Simulation summary

| Formula | Case | Functional | Remark | Electron potential energy step due to the dopant, SiO<sub>2</sub> side minus Si side [eV] |
|---|---|---|---|---|
| Al substituting for Si at the Si(001)/SiO<sub>2</sub> interface (dimer-containing model) | 1.69 x 10^14 cm^-2 | DFT-HSE06 | includes band bending; an idealized interface; this method failed its lab check | 0.71 |